- rutile GeO2 (P42/mnm), Ni on Ge's site, net spin 1 μB at charge -1 and 2 μB at charge -2: DFT-r2SCAN (remark: such values missed their lab check) free-to-bound emission linewidth at 0 K (hole capture in charge state -2) 0.59 eV
- aqueous cleavage of the Si-H bond of SiH(CH3)2-H (a cluster model of hydrogen-rich SiC or SiCO) by F⁻, associative pathway, 3 additional explicit waters, etchant concentration 1 mol/L: ωB97M-V/SMD//B3LYP-D4 (remark: this method missed its lab check; the change with temperature is unreliable) overall free-energy barrier ΔG‡ (80 °C, largest climb from the reactants or any earlier minimum) 110.6 kJ/mol, log10 of the Eyring rate constant per bond (s⁻¹) at 80 °C and 1 M etchant -3.5